Experimentally, Cu2HgSnSe4 (I-42m) has a band gap of 0.17 eV (tetragonal) and a density of 6.514 g/cm³ (tetragonal, calculated from lattice parameters, X-ray). hybrid DFT (HSE06) gives stannite Cu2HgSnSe4 (I-42m) a calculated E_g^dir of 0.35 eV and a density of 6.35 g/cm³.
G0W0@r2SCAN predicts that caesium tribromide (Pnma) has a calculated smallest vertical QP gap minus fundamental QP gap (G₀W₀ without e–h interaction) of 0.12 eV.